Relaxed structures from a DFT study of an O vacancy holding one H in amorphous Ga-Sn-Zn oxide (Ga:Sn:Zn = 1:2:4)

They can include metastable forms and reference structures, such as a clean host or a free molecule. Learned potentials proposed many of the starting structures, and made any amorphous part.

A periodic cell (Ga10HO94Sn20Zn40, charge +1), relaxed in HSE06:
165
Lattice="12.7109 0 0 0 12.7109 0 0 0 12.7109" pbc="T T T"
Zn 1.881 3.298 0.048
O 8.477 10.617 0.121
Zn 11.421 0.425 0.217
O 9.468 0.537 0.2
O 1.625 11.47 0.197
O 12.55 3.672 0.353
O 11.339 11.089 0.422
O 1.377 6.143 0.467
O 4.345 7.597 0.47
Ga 3.421 9.244 0.456
Zn 4.928 1.349 0.558
Ga 1.885 0.422 0.903
O 9.627 8.512 0.89
Zn 3.185 5.934 1.018
O 5.803 2.962 1.182
O 0.137 0.901 1.285
Sn 0.228 10.124 1.316
O 8.579 4.279 1.387
O 11.312 6.271 1.37
O 1.858 9.021 1.515
Ga 9.989 10.174 1.513
O 6.585 6.584 1.575
Zn 8.447 7.092 1.647
Sn 0.236 5.099 1.748
Sn 5.637 10.895 1.791
O 4.844 12.668 1.834
O 2.008 3.969 1.898
O 6.798 9.296 1.935
Zn 9.11 0.261 2.078
O 4.172 9.625 2.304
Sn 7.289 3.211 2.487
Sn 5.272 7.812 2.463
O 11.51 9.389 2.51
O 2.26 0.896 2.638
O 7.587 1.269 2.711
Ga 9.908 4.868 2.658
O 3.829 6.415 2.839
O 9.111 11.139 2.849
O 0.857 11.261 2.86
O 11.575 4.267 3.06
Zn 11.652 7.558 3.171
Sn 0.226 0.48 3.269
O 10.862 0.514 3.345
Ga 2.259 2.855 3.336
O 0.672 6.419 3.305
O 9.478 6.572 3.264
Zn 2.423 9.896 3.376
Zn 3.885 0.332 3.548
Zn 7.609 9.807 3.656
O 9 3.53 3.794
O 6.247 11.326 3.775
O 0.624 2.339 3.982
O 3.957 2.276 3.961
O 6.356 3.947 4.144
Zn 6.891 0.355 4.338
Sn 2.413 6.447 4.322
O 5.836 8.414 4.325
Zn 9.898 1.908 4.41
O 2.563 4.424 4.521
O 3.446 11.377 4.516
Zn 9.888 11.796 4.524
O 2.89 8.417 4.67
Zn 12.216 3.625 4.796
Sn 4.495 3.935 4.952
Zn 9.406 7.486 5.048
O 8.654 9.341 5.139
Zn 5.11 10.312 5.144
O 11.35 7.917 5.189
O 0.694 12.703 5.188
O 8.622 0.618 5.264
Zn 7.995 4.303 5.279
O 4.442 5.864 5.623
Zn 6.029 6.963 5.571
O 7.949 6.138 5.703
O 11.154 2.079 5.892
O 0.966 9.94 5.945
O 6.113 1.233 6.044
Zn 11.716 9.683 5.989
O 1.44 6.785 6.146
Sn 2.172 11.62 6.083
O 10.877 11.595 6.136
Zn 12.168 6.561 6.3
O 11.976 4.637 6.401
Sn 2.301 8.555 6.645
Sn 12.268 0.632 6.716
O 8.765 3.288 6.797
O 4.322 3.434 6.834
Ga 7.882 9.234 6.799
O 6.226 10.329 6.796
O 3.318 0.328 6.986
Sn 7.868 1.554 6.953
O 3.406 10.291 7.072
Zn 10.652 3.414 7.311
O 6.686 7.824 7.321
O 9.303 7.835 7.308
Sn 4.723 1.634 7.544
Zn 3.777 5.582 7.536
O 0.68 2.036 7.602
Sn 8.048 6.361 7.724
O 0.941 12.065 7.714
Zn 0.587 3.909 7.796
O 3.724 7.617 7.792
Zn 5.184 8.925 7.86
O 6.576 5.112 7.953
O 8.363 0.07 8.095
O 11.302 9.94 8.059
Sn 9.979 11.505 8.092
O 8.509 10.191 8.241
O 11.125 0.42 8.34
O 11.76 6.877 8.348
O 1.874 5.152 8.432
Zn 6.899 11.414 8.401
Zn 2.012 0.988 8.471
O 6.568 2.348 8.501
O 1.442 8.766 8.535
Zn 0.405 10.385 8.556
Zn 3.934 11.401 8.701
O 5.443 0.056 8.804
Zn 10.399 8.39 8.815
Zn 0.899 6.871 8.86
O 11.565 3.918 9.091
O 3.511 2.033 9.164
O 9.082 5.617 9.194
O 4.345 5.089 9.407
Ga 10.865 5.633 9.387
Sn 6.108 4.229 9.587
O 4.646 9.716 9.602
Zn 3.099 8.399 9.706
Zn 11.831 0.117 10.095
Ga 6.313 1.171 10.089
O 2.752 12.172 10.08
Sn 2.626 4.901 10.348
O 10.122 11.566 10.278
O 0.125 11.121 10.416
O 2.092 6.83 10.48
O 6.928 11.254 10.476
O 7.961 1.027 10.835
Zn 3.616 1.093 10.833
O 5.663 2.759 10.847
O 1.248 3.548 10.805
O 10.211 8.543 10.781
O 11.651 5.847 11.068
Ga 5.778 9.939 11.069
Ga 1.831 11.021 11.147
Sn 11.922 3.654 11.204
O 11.559 1.577 11.261
O 6.705 8.399 11.287
Zn 11.334 10.106 11.261
O 9.892 3.75 11.396
O 6.618 5.157 11.384
Sn 8.55 11.943 11.447
O 2.491 9.312 11.474
H 5.197 0.542 11.634
Zn 9.439 2.001 11.6
Zn 8.47 8.739 11.903
Zn 8.492 4.829 12.096
Zn 1.262 7.659 12.073
O 3.512 4.596 12.175
Zn 6.138 6.919 12.347
Zn 5.335 4.017 12.397
O 8.918 6.621 12.365
Sn 10.839 7.244 12.387
O 12.367 8.682 12.414
O 2.929 1.562 12.613
O 4.864 10.456 12.615
